Computed values

## GaAlSe3 in C2/m, no. 12
MACE-MPA-0+D3(BJ) (machine-learned potential) results
bulk elastic modulus: 62 GPa